Simulation summary

HSE06+rVV10 on r2SCAN+rVV10 geometries predicts that one K atom on free-standing monolayer 1T-PtSe2 with one Pt vacancy (where it lands from above, in a periodic sheet of 47 atoms) has a HOMO energy referenced to vacuum at the atom-bearing face of -4.34 eV and a LUMO energy relative to the vacuum level on the atom's side of -3.74 eV.
PBEsol + Landauer transport gives Mn at the Σ27 (115)[1-10] symmetric tilt grain boundary in fcc Cu (Cu-site substitution, solute areal density 3.01 nm⁻²) (remark: the same calculation in r2SCAN missed its lab check on pure metals' clean boundaries; may depend on the cell's size; what a magnetic solute adds depends strongly on the functional; may not be converged; the boundary changed form in its last relaxation) a specific resistance for spin-up electrons of 0.282 fΩ m² and a RA_↓ of 0.639 fΩ m².
PW6B95-D3(BJ)//ωB97X-D3(BJ) predicts that the silylation channel of the gas-phase MoF₅ + Si₂H₆ reaction leading to Mo(SiH₃)F₄ + SiH₃F (remark: not checked against measurements) has a reaction enthalpy ΔHr (298 K) of -62.4 kJ/mol.
r2SCAN+rVV10//rev-vdW-DF2 predicts that the reaction C2H5* → CH3CH* + H* on Ir(211) (remark: the same calculation in rev-vdW-DF2 missed its lab check) has a transition-state energy relative to the adsorbed reactant of 0.10 eV.